Compound  Symmetry  Case  Theory  Result
HfTi3O8  R-3m  on the lattice of HfZr3O8  GGA-PBEsol  calculated bandgap energy 1.2 eV
Na2InAl  F-43m  -  r²SCAN  mean density of states in a window of roughly ±0.2 eV centred on EF 0.118 states/eV per atom